HSE gives a V_O-V_O pair in A-type lanthanum(III) oxide (charge -2, spin 1, on the O site with 6 La at a mean 2.73 Å and the O site with 4 La at a mean 2.39 Å, about Cs symmetry) a N↑ − N↓ summed over all La atoms of 1.32 electrons and a N↑ − N↓ summed over all O atoms of 0.68 electrons.